MnRhPt2 [P4/mmm] by r²SCAN → calculated density 15.65 g/cm³, energy above the lowest-energy combination of other phases 10 meV per atom, atomisation energy per atom 5.45 eV per atom, total DOS at the Fermi energy 0.76 per eV per atom
PbPdF4 [I4/mcm] by GGA-PBE → calculated density 6.59 g/cm³, energy above the lowest-energy combination of other phases -21 meV per atom, atomisation energy per atom 3.68 eV per atom [lab value: density 6.92 g/cm³ (KBrF4 type, X-ray)]